Calculated properties

HSE06-D3(BJ)//r²SCAN+rVV10 with a CCSD(T) cluster correction run on (101) surface of α-cristobalite SiO2 with 4.9 Q³ silanols per nm², reaction O-In(NMe2)2* + NH3 → O-In(NH2)(NMe2)* + HNMe2 (co-reactant's ligand exchange; following O-H* + In(NMe2)3 → O-In(NMe2)2* + HNMe2; the grafted In is bonded to one O and one OH of the surface), 1.63 nm² cell (remark: r2SCAN+rVV10 missed its lab check on barriers; a barrierless path may exist; a higher saddle may lie on the way; a lower path may exist; the path ends above the lowest product, and the step's own rise may be far lower; the saddle covers only a later part of the step; the starting surface has a lower form) finished: overall barrier (largest rise from any state to a later one, desorption included) = 1.59 eV